Calculations on 1L SnS2 supported on As(0001) with r2SCAN+rVV10 with HSE06 band edges (remark: this method failed a lab check: a barrier's change between two contacts, against spectra) yield a φBn of 0.194 eV and a φBp of 2.27 eV.

Calculations on PdTe2/ZnO(000-1) with r2SCAN with HSE06 band edges (remark: this method failed its lab check) yield a φBn of 1.25 eV and a φBp of 1.25 eV.